DFT results

compound, system, method, remark, Hill-averaged bulk modulus [GPa], Hill-averaged shear modulus [GPa]
polar orthorhombic (Pca21) HfO2 with Y on 6.25% of the cation sites and H on 3.12% of the anion sites, "stress-free, one quasi-random Hf30Y2O62H2 cell", r²SCAN, not checked against measurements, 214, 111
"holmium-doped Hf0.5Zr0.5O2 in the polar Pca2_1 phase, Ho on 18.8% of cation sites with compensating V_O on 4.69% of O sites", "zero pressure, one Hf13Zr13Ho6O61 SQS", GGA-PBEsol, not checked against measurements; the polar phase is strongly distorted; a more distorted form of the stress-free polar phase is lower, 185, 74
cation-codoped polar orthorhombic ZrO2 containing Y (6.25% of cation sites) and Mo (3.12% of cation sites), "zero pressure, one Zr29Y2MoO64 SQS", DFT-LDA, not checked against measurements, 214, 105
Se-substituted polar orthorhombic HfO2 (Pca2_1) with Se on 3.12% of the anion sites, "σ = 0, Hf32O62Se2 supercell", r²SCAN, not checked against measurements, 207, 100
"monoclinic HfO2, space group P21/c, doped with thulium (6.25% of cation sites) and containing 1.56% compensating oxygen vacancies", "zero pressure, one Hf30Tm2O63 SQS", r2SCAN+rVV10, not checked against measurements, 190, 100
P21/c monoclinic phase of HfO2 with Ga dopants on 9.38% of cation sites and V co-dopants on 9.38%, "zero pressure, one Hf26Ga3V3O64 SQS", r2SCAN+rVV10, not checked against measurements, 202, 85
P21/c monoclinic phase of HfO2 with Ca dopants on 6.25% of cation sites and Ta co-dopants on 12.5%, "zero pressure, one Hf26Ta4Ca2O64 SQS", r2SCAN+rVV10, not checked against measurements, 184, 101
monoclinic (P21/c) ZrO2 with N on 1.56% of the anion sites and H on 1.56% of the anion sites, "stress-free, Zr32O62NH cell", r2SCAN+rVV10, not checked against measurements, 182, 93